r²SCAN predicts that Sc5Ir3 (space group P-1) has a near-Fermi-level density of states (DOS, window half-width ≈ 0.4 eV) of 0.670 states/eV per atom. HSE predicts that a (11$\bar{2}$0)-cut slab of Ti$_6$GaN (thickness: approx. 12 Å, indexing: ordered cell, substitution: Zr for outermost Ti) has a calculated energy gap of 0.0 eV.